First-principles data

a free-standing (001) slab of polar orthorhombic (Pca21) Hf0.5Zr0.5O2 with 6 cation layers (polar axis c, Hf and Zr in alternate planes, with 1 × (O replaced by N on the positive face and H⁺ added on the negative face) per 26 Å² cell) was studied in r2SCAN+rVV10 (remark: not checked against measurements), where its longitudinal surface stress along the 5.04 Å edge of the surface cell (negative if compressive) equals -0.45 N/m, its surface stress perpendicular to the 5.04 Å cell edge (tensile positive) equals -1.69 N/m and its abs. shear surface stress (along the 5.04 Å cell axis) equals 0.59 N/m.
an unsupported 8-cation-layer HfO2 (112) slab cleaved from the tetragonal P42/nmc phase (indexed on a 3.6 × 3.6 × 5.2 Å cell, with 3 HCl taken up on each face per 36 Å² cell) was studied in r2SCAN+rVV10 (remark: not checked against measurements; it may have no barrier to the lower form; only metastable), where its longitudinal surface stress along the 5.04 Å edge of the surface cell (negative if compressive) equals -2.35 N/m and its abs. shear surface stress (along the 5.04 Å cell axis) equals 0.55 N/m.